{"compound": "Pt₃Te₈", "space_group": "R3̄, no. 148", "method": "RPBE", "remark": "on (10−10)", "double layer's capacitance in RPBE [μF/cm²]": 13.6, "potential of zero charge in RPBE [V]": -0.18}